Simulation summary

PBE predicts that the (100) face of B2 YIn has a surface energy of 1.11 J/m2.